{"compound": "Si: the Si(001) surface with 1 C, 1 Si, 1 Sn and 2 H added, structure 8650ad", "method": "PBEsol", "net change in energy since the start [eV]": -2.32}